Task: estimate the CAM-B3LYP result for Cs₂TlTiCl₆ (Fm3̄m).
Answer: largest spin moment on one atom 0.854 μB